Calculated properties

Pt<sub>4</sub>NiCu<sub>5</sub> (#123) | PET-OMat-S (machine-learned potential) | bulk modulus B: 182 GPa